First-principles data

Compound & Symmetry & Functional & Remark & Result \\
\hline
Br$_3$ClK$_2$O$_2$Os & Fmm2 & MS0 & doubtful: the cell and its end members may not have kept one structure & energy of mixing from K2OsO2Cl4 and K2OsO2Br4 in the I4/mmm structure 2.898 meV/atom \\
CoInZnZr & F$\bar{4}$3m & PBEsol & - & volume 16 Å³ per atom \\